Calculated properties

hydroxylated anatase TiO2(001), with 4.7 terminal OH per nm², Ti atom (in Br3Ti; bonded to 3 Br, and to 2 O of the surface) of the adsorbed product of the step O-H* + TiBr4 → O-TiBr3* + HBr, coverage 0.78 per nm²
functional: r2SCAN ΔSCF on r2SCAN+rVV10 geometries
remark: its lab check passed, but had no case like this; the real surface's full reconstruction is left out; the product may have lower forms; less sure for a transition metal in a compound
Ti 2p3/2 relative binding energy (substrate line set to zero): -0.48 eV
Ti 2p3/2 CLS in the initial-state approximation, relative to the substrate peak: -0.44 eV
core-hole screening contribution to the Ti 2p3/2 BE shift relative to the substrate signal: -0.04 eV